DFT results

Formula, Space group, Case, Method, Result
U3Bi4, "I-43d, no. 220", "Sn_Bi, 6.25% Sn doping", DFT-PBEsol, "unit-cell edge length a 9.202 Å; ⟨dNN⟩ (dopant site, 9-fold coordination) 3.256 Å; volume change per atom -0.451 %"
Au2AgIn2Sn, "P-4m2, no. 115", "Bi_Sn, 1 in every 4 substituted", DFT-PBEsol, substitution energy E_sub 0.34 eV